Computed values

crystal	space group	theory	superconducting temperature by isotropic Eliashberg theory [K]
ZrNi4P2	P42/mnm	isotropic Eliashberg theory in r2SCAN	0.6
Sc₂InS₄	No. 227	isotropic Eliashberg theory in r2SCAN	7.5
YSc₂O₄	No. 63	isotropic Eliashberg theory in r2SCAN	0.2
α-V₃S	-	isotropic Eliashberg theory in r2SCAN	4.6
Sr₃Ni₂Cu₄P₆	No. 71	isotropic Eliashberg theory in r2SCAN	0.0
Ti₂Zn₃Al₃	No. 47	isotropic Eliashberg theory in PBEsol	0.0